{"compound": "UTl₂Cl₆", "space_group": "C2/m, no. 12", "method": "r2SCAN+U", "atomic volume [Å^3/atom]": 32}
{"compound": "Mg₂AgRb₃Br₉", "space_group": "P-3m1, no. 164", "method": "HSE06", "calculated electronic band gap [eV]": 0.0}
{"compound": "Y4Rh2Ga", "space_group": "R-3m", "method": "r2SCAN", "optical reflectivity R at 450 nm [%]": 38, "optical reflectivity R at 550 nm [%]": 44, "optical reflectivity R at 633 nm [%]": 46, "optical reflectivity R at 650 nm [%]": 49}
{"compound": "SnAgSr₂", "space_group": "P4/mmm, no. 123", "method": "r2SCAN", "real permittivity ε′ at 633 nm": -2.2, "optical dielectric constant (imaginary part, 633 nm)": 13}